Simulation summary

Nb3Al2N (P4132), (5 2 0) face / r²SCAN / surface energy: 2.4 J/m2